Relaxed structures from a DFT study of N on O's site near the interface of amorphous SiO2 on amorphous InGaZnO4

They can include metastable forms and reference structures, such as a clean host or a free molecule. Learned potentials proposed many of the starting structures, and made any amorphous part.

A periodic cell (Ga20In20NO149Si35Zn20, charge +5), relaxed in r2SCAN:
245
Lattice="11 0 0 0 11 0 0 0 26.3236" pbc="T T T"
O 6.787 4.582 0.01
Si 9.306 10.195 0.178
O 7.634 10.146 0.28
O 6.636 1.942 0.356
O 4.527 10.349 0.386
Zn 8.679 2.211 0.621
O 4.53 3.772 0.597
Zn 0.415 5.779 0.576
O 1.53 7.452 0.573
O 9.869 0.64 0.696
O 1.866 2.52 0.726
Ga 6.183 0.233 0.787
O 1.765 10.389 0.759
In 5.383 5.859 0.955
O 9.518 5.981 1.109
O 6.714 7.495 1.17
O 9.969 9.062 1.152
In 0.808 0.977 1.721
Zn 2.88 3.821 1.89
Ga 0.808 8.758 1.862
In 8.673 7.591 2.008
O 9.086 3.047 2.298
O 0.97 4.798 2.263
Zn 4.352 9.675 2.458
O 6.008 10.995 2.579
O 4.255 5.566 2.661
O 2.452 8.655 2.828
Ga 10.606 3.732 2.983
O 3.311 0.195 3.218
O 6.027 2.993 3.179
O 10.75 7.595 3.158
O 0.46 10.406 3.168
Zn 3.473 7.147 3.513
O 0.561 2.191 3.56
Zn 7.81 2.539 3.628
O 3.322 3.086 3.606
In 4.854 1.421 3.84
Ga 5.353 4.574 3.804
O 8.062 8.61 3.791
Zn 0.647 6.03 3.872
O 4.952 8.409 3.906
O 6.916 5.662 3.989
Zn 7.195 10.349 3.991
Ga 2.109 10.113 4.087
O 8.454 0.816 4.374
Zn 6.538 7.473 4.517
O 10.152 4.665 4.579
In 10.555 0.622 4.771
O 2.313 6.27 4.846
Ga 2.271 2.333 4.877
In 9.854 8.289 4.941
O 5.758 0.018 5.372
O 1.732 0.654 5.441
O 4.764 4.802 5.557
In 8.138 5.084 5.586
O 2.6 9.111 5.603
O 7.217 3.146 5.705
Zn 4.73 9.207 5.72
O 4.187 2.134 5.844
O 10.785 9.835 5.914
Ga 3.008 4.998 6.058
O 0.149 6.992 6.164
O 8.528 7.118 6.174
O 1.766 3.593 6.261
Zn 10.757 3.748 6.255
In 7.874 1.222 6.444
O 10.053 1.924 6.368
Ga 1.879 7.587 6.394
O 5.978 7.835 6.55
Ga 5.487 3.466 6.734
Ga 4.675 0.739 6.946
O 8.201 10.173 6.895
O 3.093 6.395 7.304
In 1.943 10.505 7.251
O 9.354 4.752 7.408
Ga 7.524 8.498 7.399
O 4.195 10.06 7.492
Ga 10.037 6.581 7.603
O 6.054 1.698 7.71
O 6.544 4.861 7.691
Zn 5.196 6.471 7.736
Zn 9.932 9.809 7.72
O 3.97 3.911 7.982
O 1.631 8.539 8.127
O 2.949 1.165 8.261
Zn 10.411 1.681 8.28
Ga 2.428 2.925 8.373
O 8.438 2.053 8.543
O 9.156 7.989 8.483
O 0.269 10.968 8.545
Ga 7.946 3.946 8.595
O 0.618 3.128 8.876
O 0.386 6.02 8.852
O 6.854 9.127 9.081
In 2.369 6.787 9.3
O 4.442 7.449 9.413
In 4.843 9.482 9.432
Ga 6.788 1.407 9.476
Zn 4.754 3.962 9.82
Ga 10.895 4.554 9.826
Zn 0.845 9.39 9.781
O 6.603 3.272 9.979
O 5.379 0.415 10.153
O 9.009 4.431 10.153
O 3.074 2.931 10.356
In 8.209 8.49 10.486
O 10.004 9.638 10.495
O 2.867 9.97 10.501
In 3.383 0.948 10.552
O 3.638 5.442 10.683
O 6.725 6.628 10.703
O 1.393 7.83 10.945
O 8.07 0.883 11.079
Ga 4.948 6.708 11.204
Ga 9.826 0.226 11.254
Ga 8.081 5.611 11.3
O 1.084 0.902 11.461
O 0.655 4.876 11.471
O 10.416 2.123 11.551
N 0.671 2.039 11.723
Zn 2.433 4.144 11.744
O 9.233 6.945 11.738
In 7.842 2.793 11.823
O 4.746 8.44 12.038
In 0.282 6.713 12.313
In 2.705 8.776 12.283
O 5.756 2.528 12.363
O 7.538 9.198 12.477
O 7.622 4.604 12.728
O 3.622 0.938 12.857
O 4.714 5.896 13.121
O 9.889 10.781 13.089
Zn 7.908 0.093 13.2
Si 5.122 1.417 13.364
O 2.24 6.939 13.374
Ga 5.824 9.109 13.408
O 6.001 0.052 13.532
Zn 8.515 7.788 13.499
O 1.334 9.905 13.586
O 2.762 4.305 13.717
O 10.443 8.141 13.674
O 8.246 2.023 13.84
In 5.867 4.195 13.813
Si 3.292 5.852 13.965
Si 10.736 9.694 13.972
O 10.108 3.96 14.256
In 2.637 0.142 14.513
O 6.711 7.834 14.521
O 4.095 9.464 14.631
O 4.934 2.351 14.692
Si 9.23 2.696 14.945
O 8.598 6.274 15.1
Zn 3.23 3.179 15.218
Si 9.559 4.981 15.462
O 6.179 5.258 15.474
O 10.317 9.99 15.501
O 3.506 5.976 15.577
Si 7.012 6.601 15.574
O 10.06 1.541 15.726
O 2.244 1.664 15.864
O 8.634 3.761 16.077
O 10.852 5.582 16.19
Si 4.34 9.675 16.255
O 5.524 10.732 16.382
O 8.022 0.09 16.522
Si 9.639 0.134 16.452
O 2.921 10.433 16.713
O 4.223 3.812 16.924
Si 3.612 5.358 17.089
O 6.911 7.135 17.096
O 4.588 8.38 17.104
Si 6.651 0.384 17.349
Si 2.594 0.956 17.339
O 6.35 1.986 17.404
O 2.087 5.135 17.575
Si 0.514 5.583 17.671
Si 5.009 2.719 17.94
O 10.192 10.869 17.926
O 3.901 1.538 18.036
Si 5.578 7.423 17.979
O 4.614 6.112 18.093
O 1.389 1.096 18.335
O 0.467 7.076 18.275
O 10.627 4.558 18.527
O 6.566 10.693 18.809
Si 10.946 0.788 19.023
O 10.053 2.111 19.201
O 5.325 3.426 19.327
O 6.05 8.139 19.337
O 2.541 8.057 19.599
Si 1.053 7.417 19.747
Si 10.331 3.59 19.79
Si 5.934 9.675 19.925
O 4.335 9.9 20.107
O 0.203 0.072 20.415
O 3.097 4.232 20.394
O 0.112 8.467 20.522
O 1.15 6.04 20.572
O 0.657 3.488 20.702
Si 4.671 4.05 20.674
O 9.08 4.121 20.672
Si 3.305 8.854 20.801
O 5.308 5.512 20.94
Si 1.71 4.63 21.109
Si 0.585 9.799 21.328
O 6.611 9.85 21.362
O 2.18 9.693 21.606
O 4.035 7.76 21.756
O 4.892 3.086 21.944
Si 4.994 6.521 22.168
Si 8.753 4.065 22.258
O 7.434 3.196 22.547
O 6.415 7.123 22.614
O 1.88 4.759 22.7
O 10.83 9.939 22.727
O 6.007 0.953 22.879
O 8.538 5.551 22.913
O 8.87 8.203 22.934
Si 6.714 10.503 22.864
Si 6.015 2.551 22.981
O 10.057 3.48 23.01
O 8.307 10.765 23.081
Si 7.874 6.987 23.26
O 4.315 5.616 23.361
Si 9.422 9.657 23.428
Si 2.869 5.082 23.921
O 6.09 9.589 24.036
O 5.634 2.999 24.498
Si 10.472 3.447 24.571
O 0.628 2.329 24.77
O 2.865 3.706 24.813
O 2.325 6.35 24.782
O 7.662 6.966 24.887
O 9.701 9.731 25.019
O 2.798 9.099 25.143
O 2.89 0.936 25.229
O 10.822 4.923 25.201
Si 2.118 2.386 25.422
O 9.052 3.165 25.355
In 8.657 5.283 25.722
In 6.266 8.451 25.679
Si 2.733 7.578 25.756
Si 2.987 10.486 25.992
Si 5.824 3.266 26.077
O 4.308 7.332 26.219

A periodic cell (Ga20In20NO149Si35Zn20, charge +4, net moment 1 μB), relaxed in r2SCAN:
245
Lattice="11 0 0 0 11 0 0 0 26.3236" pbc="T T T"
O 6.782 4.581 -0.002
Si 9.306 10.193 0.18
O 7.632 10.145 0.271
O 6.638 1.938 0.356
O 4.542 10.342 0.378
Zn 8.679 2.213 0.647
O 4.529 3.766 0.594
Zn 0.408 5.776 0.606
O 1.521 7.453 0.573
O 9.867 0.637 0.7
O 1.869 2.522 0.732
Ga 6.189 0.233 0.806
O 1.774 10.397 0.761
In 5.379 5.853 0.962
O 9.508 5.988 1.11
O 9.963 9.055 1.149
O 6.709 7.49 1.169
In 0.814 0.973 1.734
Zn 2.87 3.825 1.91
Ga 0.799 8.748 1.887
In 8.664 7.591 2.025
O 9.067 3.064 2.314
O 0.961 4.796 2.28
Zn 4.368 9.659 2.483
O 6.02 10.978 2.591
O 4.249 5.552 2.662
O 2.452 8.644 2.831
Ga 10.598 3.725 3.007
O 3.324 0.177 3.218
O 6.026 2.981 3.174
O 10.739 7.585 3.164
O 0.462 10.392 3.165
O 0.547 2.176 3.549
Zn 3.471 7.137 3.532
O 3.323 3.055 3.6
Zn 7.809 2.544 3.667
Ga 5.36 4.563 3.805
O 8.053 8.61 3.797
In 4.861 1.407 3.86
Zn 0.623 6.021 3.922
O 4.952 8.393 3.921
O 6.918 5.658 3.998
Zn 7.196 10.352 4.038
Ga 2.112 10.109 4.092
O 8.456 0.819 4.395
Zn 6.539 7.466 4.55
O 10.149 4.655 4.599
In 10.555 0.627 4.787
Ga 2.298 2.33 4.906
O 2.311 6.267 4.852
In 9.842 8.291 4.952
O 5.754 0.014 5.386
O 1.735 0.649 5.431
O 4.759 4.787 5.548
In 8.111 5.085 5.628
O 2.607 9.106 5.605
O 7.21 3.132 5.699
Zn 4.733 9.219 5.74
O 4.184 2.124 5.852
O 10.797 9.831 5.901
Ga 3.014 5.003 6.073
O 1.769 3.603 6.24
O 0.145 6.989 6.159
O 8.52 7.126 6.18
Zn 10.759 3.744 6.297
O 10.054 1.92 6.388
Ga 1.876 7.588 6.409
In 7.876 1.228 6.489
O 5.979 7.841 6.561
Ga 5.485 3.467 6.747
O 8.213 10.166 6.87
Ga 4.654 0.759 7.009
In 1.949 10.501 7.249
O 3.09 6.399 7.311
O 9.35 4.762 7.414
Ga 7.523 8.51 7.412
O 4.197 10.058 7.512
O 6.564 4.886 7.641
Ga 10.041 6.586 7.613
O 6.052 1.711 7.741
Zn 9.945 9.821 7.714
Zn 5.196 6.489 7.768
O 3.98 3.925 7.98
O 1.619 8.534 8.125
O 2.951 1.173 8.24
Zn 10.406 1.69 8.324
Ga 2.443 2.936 8.394
O 9.169 8.014 8.479
O 0.284 10.978 8.513
O 8.431 2.068 8.555
Ga 7.919 3.951 8.606
O 0.623 3.17 8.808
O 0.376 6.021 8.856
O 6.859 9.15 9.087
In 2.358 6.772 9.319
O 4.428 7.467 9.406
In 4.847 9.502 9.471
Ga 6.769 1.447 9.569
Ga 10.879 4.539 9.82
Zn 0.856 9.404 9.786
Zn 4.74 3.974 9.863
O 6.601 3.322 9.976
O 8.996 4.46 10.137
O 5.32 0.452 10.176
O 3.073 2.934 10.332
In 8.263 8.577 10.476
O 10.04 9.718 10.497
O 2.86 9.933 10.502
In 3.259 0.933 10.581
O 3.587 5.444 10.681
O 6.681 6.615 10.658
O 1.376 7.832 10.947
O 8.119 0.892 11.077
Ga 4.919 6.69 11.188
Ga 10.028 0.339 11.26
Ga 8.054 5.651 11.261
O 10.382 2.225 11.43
O 1.088 0.914 11.482
O 0.6 4.901 11.466
O 9.215 6.987 11.696
N 0.707 2.147 11.844
In 8.119 2.825 11.837
Zn 2.26 3.97 11.77
O 4.736 8.427 12.034
O 5.907 2.51 12.349
In 0.258 6.728 12.304
In 2.695 8.751 12.294
O 7.525 9.19 12.437
O 7.711 4.63 12.713
O 3.679 0.982 12.82
Zn 7.924 0.104 13.053
O 4.72 5.856 13.093
O 9.902 10.778 13.086
Si 5.196 1.427 13.323
O 2.239 6.911 13.358
Ga 5.827 9.119 13.38
O 6.035 0.043 13.525
Zn 8.503 7.797 13.469
O 1.338 9.861 13.626
In 5.944 4.181 13.748
O 2.737 4.272 13.687
O 10.425 8.136 13.68
O 8.284 2.024 13.865
Si 3.29 5.808 13.917
Si 10.727 9.694 13.975
O 10.132 3.954 14.285
In 2.625 0.194 14.421
O 6.71 7.829 14.491
O 4.082 9.495 14.59
O 4.981 2.361 14.653
Si 9.255 2.687 14.973
O 8.6 6.272 15.099
Zn 3.286 3.174 15.169
O 6.184 5.248 15.429
Si 9.558 4.981 15.468
O 3.498 5.934 15.538
Si 7.007 6.595 15.542
O 10.299 9.978 15.509
O 10.07 1.537 15.781
O 2.263 1.678 15.817
O 8.646 3.762 16.096
O 10.842 5.596 16.205
Si 4.31 9.689 16.213
O 5.504 10.731 16.375
O 8.011 0.079 16.538
Si 9.628 0.117 16.462
O 2.898 10.438 16.681
O 4.223 3.804 16.912
Si 3.604 5.346 17.056
O 6.886 7.139 17.062
O 4.557 8.382 17.054
Si 6.633 0.379 17.339
Si 2.581 0.96 17.288
O 6.336 1.98 17.402
O 2.086 5.136 17.571
Si 0.515 5.576 17.675
Si 4.991 2.709 17.929
Si 5.55 7.432 17.933
O 10.17 10.843 17.945
O 3.877 1.534 18.02
O 4.597 6.115 18.061
O 1.36 1.114 18.269
O 0.46 7.064 18.292
O 10.639 4.543 18.538
O 6.539 10.7 18.807
Si 10.95 0.779 19.006
O 10.053 2.096 19.221
O 5.305 3.412 19.322
O 6.015 8.144 19.3
O 2.535 8.046 19.613
Si 10.334 3.577 19.799
Si 1.046 7.409 19.759
Si 5.915 9.671 19.911
O 4.319 9.899 20.122
O 0.26 0.07 20.393
O 3.091 4.231 20.405
O 0.105 8.465 20.529
O 1.139 6.037 20.594
O 0.656 3.479 20.719
Si 4.665 4.039 20.671
O 9.085 4.112 20.683
Si 3.301 8.842 20.813
O 5.308 5.499 20.937
Si 1.704 4.626 21.122
Si 0.589 9.798 21.326
O 6.603 9.833 21.347
O 2.178 9.667 21.633
O 4.041 7.747 21.76
O 4.893 3.077 21.941
Si 4.999 6.508 22.167
Si 8.755 4.056 22.269
O 7.435 3.182 22.55
O 6.424 7.108 22.6
O 1.879 4.755 22.712
O 10.815 9.958 22.712
O 6 0.939 22.869
O 8.538 5.541 22.925
O 8.878 8.194 22.939
Si 6.702 10.485 22.851
Si 6.014 2.537 22.98
O 10.056 3.472 23.026
O 8.294 10.752 23.072
Si 7.875 6.981 23.266
O 4.32 5.606 23.362
Si 9.417 9.656 23.427
Si 2.872 5.083 23.928
O 6.083 9.564 24.018
O 5.634 2.983 24.497
Si 10.475 3.445 24.588
O 0.636 2.33 24.776
O 2.87 3.707 24.819
O 2.329 6.357 24.778
O 7.655 6.967 24.889
O 9.702 9.74 25.015
O 2.8 9.101 25.149
O 2.901 0.94 25.232
O 10.824 4.922 25.214
Si 2.124 2.387 25.433
O 9.057 3.16 25.373
In 8.655 5.283 25.729
In 6.254 8.458 25.689
Si 2.728 7.58 25.764
Si 2.995 10.489 25.999
Si 5.823 3.26 26.078
O 4.302 7.328 26.225

A periodic cell (Ga20In20NO149Si35Zn20, charge +3), relaxed in r2SCAN:
245
Lattice="11 0 0 0 11 0 0 0 26.3236" pbc="T T T"
O 6.768 4.565 0
O 7.624 10.122 0.238
Si 9.3 10.173 0.163
O 6.629 1.924 0.368
O 4.553 10.331 0.37
O 4.519 3.751 0.61
Zn 0.41 5.766 0.608
O 1.527 7.443 0.577
O 9.845 0.623 0.69
Zn 8.666 2.208 0.673
O 1.868 2.502 0.729
Ga 6.194 0.21 0.805
O 1.785 10.385 0.768
In 5.376 5.843 0.97
O 9.513 5.999 1.102
O 6.723 7.474 1.147
O 9.966 9.046 1.139
In 0.792 0.95 1.723
Zn 2.856 3.787 1.936
Ga 0.819 8.732 1.91
In 8.669 7.589 2.036
O 9.02 3.14 2.301
O 0.968 4.783 2.277
Zn 4.416 9.62 2.517
O 6.058 10.954 2.591
O 4.28 5.542 2.687
O 2.484 8.614 2.844
Ga 10.589 3.717 3
O 3.379 0.132 3.234
O 6.04 2.979 3.186
O 10.762 7.562 3.168
O 0.493 10.354 3.17
O 0.464 2.132 3.471
O 3.309 3 3.61
Zn 3.506 7.122 3.578
Zn 7.832 2.559 3.692
Ga 5.423 4.58 3.817
O 8.086 8.62 3.801
In 4.896 1.387 3.858
Zn 0.666 6.002 3.935
O 6.972 5.673 4.01
O 4.99 8.37 3.963
Ga 2.142 10.094 4.098
Zn 7.229 10.361 4.069
O 8.485 0.832 4.411
O 10.194 4.65 4.611
Zn 6.595 7.476 4.611
In 10.593 0.638 4.793
O 2.341 6.253 4.886
Ga 2.436 2.324 5.036
In 9.881 8.291 4.957
O 5.785 0.008 5.396
O 1.762 0.659 5.434
O 4.8 4.781 5.549
O 2.64 9.114 5.628
O 7.268 3.153 5.695
In 8.166 5.106 5.653
Zn 4.767 9.23 5.781
O 4.239 2.114 5.863
O 10.82 9.839 5.897
Ga 3.075 5.027 6.138
O 0.18 7.002 6.189
O 8.549 7.149 6.18
O 1.823 3.615 6.299
Zn 10.805 3.756 6.319
O 10.107 1.933 6.404
In 7.94 1.255 6.511
Ga 1.905 7.605 6.452
O 6.027 7.861 6.593
Ga 5.551 3.49 6.763
O 8.258 10.198 6.914
Ga 4.7 0.768 7.066
O 3.115 6.432 7.349
In 2.004 10.514 7.272
O 9.408 4.791 7.434
Ga 7.557 8.549 7.455
O 6.629 4.91 7.641
O 4.245 10.068 7.563
O 6.106 1.755 7.731
Ga 10.094 6.61 7.656
Zn 10.008 9.822 7.737
Zn 5.254 6.518 7.819
O 4.03 3.961 7.961
O 2.995 1.218 8.213
O 1.639 8.568 8.161
Zn 10.466 1.704 8.349
Ga 2.474 2.98 8.402
O 9.203 8.036 8.492
O 0.338 10.993 8.505
O 8.484 2.1 8.565
Ga 7.977 3.985 8.639
O 0.646 3.212 8.828
O 0.415 6.075 8.921
O 6.897 9.165 9.134
In 2.397 6.862 9.383
O 4.479 7.474 9.395
Ga 6.822 1.482 9.577
In 4.885 9.508 9.582
Zn 4.786 4.014 9.868
Ga 10.92 4.573 9.868
Zn 0.961 9.506 9.889
O 6.642 3.355 9.981
O 5.359 0.506 10.137
O 9.042 4.49 10.164
O 3.112 2.988 10.29
In 8.325 8.621 10.51
O 10.082 9.782 10.513
In 3.297 0.988 10.576
O 2.937 9.987 10.572
O 3.616 5.47 10.688
O 6.704 6.586 10.662
O 1.517 7.958 11.048
O 8.157 0.942 11.082
O 1.067 0.948 11.208
Ga 4.944 6.714 11.207
Ga 10.069 0.402 11.303
Ga 8.095 5.673 11.3
O 0.642 4.953 11.505
O 10.397 2.265 11.709
Zn 2.319 4.031 11.737
O 9.261 7.017 11.709
In 8.075 2.833 11.9
O 4.803 8.466 11.932
N 0.776 2.139 11.973
O 5.831 2.529 12.335
In 0.346 6.815 12.293
O 7.569 9.235 12.461
In 2.812 8.939 12.554
O 7.715 4.646 12.743
O 3.533 1.095 12.809
Zn 7.876 0.129 13.07
O 4.721 5.89 13.111
O 9.919 10.83 13.139
Si 5.074 1.439 13.312
O 5.936 0.057 13.409
O 2.26 6.962 13.407
Ga 5.839 9.091 13.376
Zn 8.569 7.832 13.485
In 5.914 4.182 13.745
O 2.752 4.283 13.684
O 10.49 8.173 13.679
O 1.338 10.074 13.726
In 1.562 1.198 13.775
O 8.181 2.005 13.927
Si 3.289 5.831 13.933
Si 10.754 9.726 14.021
O 10.105 3.853 14.329
O 6.807 7.769 14.422
O 4.177 9.21 14.427
O 4.991 2.386 14.651
Si 9.181 2.631 15.029
Zn 3.338 3.184 15.208
O 8.647 6.224 15.153
O 6.203 5.236 15.429
Si 9.569 4.915 15.502
Si 7.045 6.573 15.527
O 10.203 9.908 15.537
O 3.482 5.923 15.556
O 2.147 1.766 15.704
O 10.009 1.457 15.795
Si 4.208 9.66 16.004
O 8.637 3.721 16.161
O 10.885 5.499 16.207
O 5.415 10.715 16.201
O 7.909 0.035 16.482
Si 9.523 0.039 16.48
O 2.827 10.382 16.488
O 4.211 3.821 16.926
O 6.865 7.181 17.017
O 4.519 8.429 16.986
Si 2.49 0.868 17.051
Si 3.596 5.359 17.074
Si 6.496 0.331 17.227
O 6.239 1.937 17.348
O 2.095 5.148 17.631
Si 0.512 5.528 17.693
O 3.744 1.496 17.851
Si 4.888 2.636 17.893
Si 5.508 7.487 17.856
O 4.594 6.149 18.046
O 10 10.774 17.988
O 1.262 0.955 18.055
O 0.384 7.016 18.303
O 10.647 4.484 18.555
O 6.39 10.679 18.711
Si 10.936 0.693 18.936
O 10.087 2.033 19.213
O 5.186 3.268 19.329
O 5.964 8.148 19.257
O 2.471 7.996 19.607
Si 10.338 3.507 19.804
Si 0.98 7.37 19.762
Si 5.838 9.668 19.861
O 4.249 9.864 20.137
O 0.339 0.017 20.323
O 3.058 4.242 20.443
O 0.043 8.432 20.529
O 1.069 6.009 20.617
Si 4.624 3.97 20.671
O 9.066 4.02 20.674
O 0.641 3.439 20.754
Si 3.258 8.774 20.803
O 5.327 5.408 20.921
Si 1.662 4.611 21.149
Si 0.57 9.762 21.303
O 6.562 9.86 21.285
O 4.024 7.664 21.71
O 2.139 9.563 21.668
O 4.848 3.027 21.961
Si 4.999 6.444 22.125
Si 8.732 4.012 22.258
O 7.4 3.161 22.56
O 6.417 7.067 22.555
O 1.837 4.749 22.739
O 10.768 9.979 22.668
Si 6.664 10.453 22.814
O 5.968 0.908 22.893
O 8.537 5.518 22.869
O 8.865 8.17 22.926
Si 5.982 2.507 22.994
O 10.024 3.437 23.037
O 8.254 10.72 23.05
Si 7.865 6.946 23.231
O 4.312 5.566 23.337
Si 9.39 9.641 23.403
Si 2.866 5.065 23.928
O 6.059 9.5 23.965
O 5.613 2.956 24.513
Si 10.462 3.431 24.594
O 0.63 2.321 24.778
O 2.869 3.69 24.819
O 2.342 6.343 24.785
O 7.636 6.922 24.855
O 9.693 9.73 24.991
O 2.897 0.924 25.229
O 10.813 4.912 25.211
O 2.805 9.088 25.155
Si 2.121 2.373 25.434
O 9.051 3.149 25.393
In 8.644 5.27 25.744
In 6.257 8.435 25.663
Si 2.734 7.569 25.77
Si 3.003 10.477 26.005
Si 5.809 3.242 26.091
O 4.309 7.316 26.227

A periodic cell (Ga20In20NO149Si35Zn20, charge +5), relaxed in HSE06:
245
Lattice="11 0 0 0 11 0 0 0 26.3236" pbc="T T T"
O 6.745 4.562 0.004
O 7.607 10.102 0.247
Si 9.274 10.163 0.153
O 6.594 1.916 0.328
O 4.486 10.355 0.377
Zn 0.399 5.78 0.547
Zn 8.637 2.194 0.582
O 4.499 3.743 0.589
O 1.524 7.444 0.565
Ga 6.154 0.196 0.731
O 9.814 0.618 0.657
O 1.832 2.473 0.684
O 1.743 10.367 0.743
In 5.341 5.828 0.944
O 9.506 5.996 1.094
O 6.715 7.439 1.11
O 9.949 9.058 1.145
In 0.742 0.935 1.662
Zn 2.833 3.728 1.895
Ga 0.811 8.74 1.863
In 8.653 7.595 1.976
O 8.992 3.15 2.215
O 0.951 4.766 2.229
Zn 4.377 9.628 2.459
O 6.031 10.987 2.532
O 4.282 5.53 2.679
O 2.458 8.615 2.827
Ga 10.561 3.71 2.916
O 10.758 7.565 3.136
O 0.478 10.361 3.15
O 3.355 0.116 3.243
O 6.019 2.987 3.225
O 0.393 2.112 3.392
Zn 3.481 7.111 3.515
Zn 7.817 2.535 3.58
O 3.272 2.971 3.601
O 8.077 8.622 3.748
In 4.852 1.395 3.76
Ga 5.402 4.59 3.829
Zn 0.676 5.997 3.828
O 4.972 8.349 3.899
O 6.94 5.67 4.008
Zn 7.238 10.378 3.953
Ga 2.109 10.082 4.069
O 8.463 0.86 4.391
O 10.172 4.641 4.545
Zn 6.592 7.489 4.553
In 10.585 0.645 4.728
O 2.308 6.273 4.865
In 9.87 8.274 4.891
Ga 2.454 2.305 5.061
O 5.741 10.95 5.277
O 1.724 0.668 5.448
In 8.218 5.099 5.539
O 4.756 4.759 5.564
O 2.594 9.13 5.616
O 7.25 3.207 5.748
Zn 4.695 9.156 5.692
O 10.717 9.857 5.841
O 4.234 2.086 5.867
Ga 3.022 5.033 6.092
O 8.527 7.143 6.117
Zn 10.803 3.768 6.233
O 0.151 7.03 6.174
O 1.802 3.619 6.269
O 10.119 1.941 6.366
Ga 1.875 7.611 6.41
In 8.003 1.324 6.463
O 5.993 7.868 6.579
Ga 4.889 0.659 6.82
Ga 5.517 3.49 6.776
O 8.155 10.266 6.953
O 3.106 6.429 7.321
In 1.994 10.561 7.281
O 9.367 4.794 7.387
Ga 7.525 8.562 7.414
O 4.218 10.113 7.484
Ga 10.038 6.615 7.599
O 6.125 1.703 7.678
Zn 9.927 9.844 7.652
O 6.514 4.873 7.776
Zn 5.233 6.515 7.793
O 3.976 3.898 8.002
O 1.664 8.583 8.129
Zn 10.476 1.717 8.295
O 2.847 1.167 8.394
O 9.142 8.022 8.449
Ga 2.454 2.937 8.481
O 0.252 10.961 8.516
O 8.483 2.106 8.553
Ga 7.969 3.985 8.602
O 0.635 3.194 8.895
O 0.393 6.079 8.858
O 6.847 9.115 9.112
In 2.38 6.834 9.309
O 4.443 7.5 9.437
In 4.846 9.525 9.425
Ga 6.82 1.43 9.467
Zn 4.782 3.991 9.833
Ga 10.899 4.615 9.83
Zn 0.822 9.407 9.767
O 6.63 3.27 9.999
O 5.395 0.448 10.12
O 9.019 4.506 10.131
O 3.116 2.956 10.415
In 8.208 8.503 10.503
O 9.99 9.649 10.507
O 2.915 9.985 10.536
In 3.407 0.964 10.569
O 3.644 5.484 10.677
O 6.722 6.638 10.735
O 1.395 7.865 10.951
O 8.076 0.9 11.079
Ga 4.949 6.737 11.222
Ga 9.814 0.226 11.278
Ga 8.083 5.621 11.316
O 1.097 0.922 11.469
O 10.423 2.108 11.525
O 0.655 4.923 11.476
N 0.665 2.044 11.695
O 9.227 6.965 11.75
Zn 2.434 4.188 11.761
In 7.812 2.78 11.851
O 4.74 8.431 12.099
In 0.284 6.75 12.311
In 2.709 8.789 12.284
O 5.752 2.535 12.391
O 7.536 9.213 12.498
O 7.618 4.595 12.725
O 3.629 0.944 12.896
O 4.701 5.878 13.132
O 9.898 10.779 13.103
Zn 7.911 0.096 13.238
Si 5.123 1.43 13.396
O 2.247 6.955 13.374
Ga 5.831 9.117 13.44
Zn 8.522 7.804 13.517
O 6.002 0.068 13.562
O 1.344 9.907 13.613
O 2.736 4.327 13.743
O 10.453 8.151 13.681
In 5.867 4.212 13.828
O 8.257 2.021 13.859
Si 3.284 5.863 13.979
Si 10.746 9.7 13.987
O 10.112 3.947 14.283
In 2.655 0.125 14.537
O 6.736 7.84 14.545
O 4.934 2.385 14.705
O 4.12 9.481 14.666
Si 9.235 2.689 14.967
O 8.611 6.265 15.118
Zn 3.211 3.183 15.23
Si 9.566 4.971 15.481
O 6.192 5.272 15.477
O 10.301 9.986 15.508
O 3.511 5.992 15.587
Si 7.033 6.603 15.592
O 10.057 1.531 15.747
O 2.258 1.643 15.877
O 8.643 3.756 16.096
O 10.862 5.578 16.196
Si 4.364 9.685 16.285
O 5.54 10.745 16.418
Si 9.643 0.126 16.474
O 8.031 0.096 16.576
O 2.944 10.429 16.741
O 4.221 3.825 16.935
Si 3.62 5.373 17.096
O 6.933 7.129 17.114
O 4.62 8.385 17.116
Si 6.658 0.397 17.391
Si 2.61 0.949 17.353
O 6.354 1.997 17.435
O 2.096 5.158 17.58
Si 0.52 5.585 17.675
Si 5.008 2.733 17.949
O 10.226 10.841 17.93
O 3.907 1.551 18.044
Si 5.6 7.423 17.99
O 4.626 6.122 18.096
O 0.452 7.074 18.281
O 1.413 1.071 18.355
O 10.64 4.546 18.518
O 6.56 10.706 18.846
Si 10.967 0.765 19.027
O 10.077 2.09 19.171
O 5.312 3.439 19.335
O 6.068 8.144 19.345
O 2.522 8.057 19.607
Si 10.33 3.567 19.766
Si 1.038 7.414 19.751
Si 5.93 9.671 19.943
O 4.33 9.879 20.12
O 0.202 0.064 20.427
O 3.081 4.227 20.411
O 0.101 8.461 20.528
O 9.051 4.058 20.62
O 1.137 6.034 20.565
O 0.64 3.484 20.699
Si 4.653 4.043 20.684
Si 3.29 8.844 20.808
O 5.291 5.5 20.957
Si 1.688 4.626 21.109
Si 0.577 9.789 21.334
O 6.598 9.841 21.38
O 2.17 9.684 21.614
O 4.009 7.743 21.759
O 4.874 3.062 21.936
Si 8.724 4.049 22.204
Si 4.965 6.509 22.177
O 7.41 3.188 22.528
O 6.373 7.12 22.643
O 1.843 4.763 22.698
O 10.815 9.923 22.727
O 8.513 5.56 22.765
O 6 0.942 22.89
O 8.838 8.198 22.903
Si 6.705 10.495 22.876
Si 6 2.539 22.973
O 10.02 3.487 22.981
O 8.297 10.754 23.088
Si 7.865 6.96 23.21
O 4.278 5.601 23.357
Si 9.404 9.636 23.415
Si 2.837 5.064 23.916
O 6.084 9.591 24.055
O 5.613 2.995 24.483
Si 10.435 3.451 24.538
O 0.589 2.332 24.735
O 2.836 3.678 24.789
O 2.304 6.324 24.792
O 7.686 6.902 24.839
O 9.679 9.682 25.006
O 2.785 9.077 25.133
O 2.838 0.905 25.187
O 10.775 4.918 25.182
O 9.02 3.165 25.326
Si 2.078 2.36 25.386
In 6.29 8.377 25.626
Si 2.723 7.561 25.748
In 8.627 5.252 25.755
Si 2.959 10.47 25.973
Si 5.789 3.247 26.064
O 4.296 7.305 26.203
